DFT results

Formula; Symmetry; System; Method; net spin magnetic moment per cell [μ_B]; Maximum atom-resolved spin moment [μ_B]
ilmenite lithium niobate; -; Zn replacing Nb, x_Zn = 12.5%; TASK; 2.998; 0.577
delta-strontium metasilicate; -; Fe replacing Si (site 3 of 3), substitution level 1/6; r2SCAN+rVV10; 4; 2.974
KAgSiF₆; No. 149; neutral interstitial O, simulation box of 27 atoms; LDA; 2; 0.636
magnesium selenide (MgSe); No. 160; P replacing Se (site 3 of 3), substitution level 1/12; AK13; 1; 0.336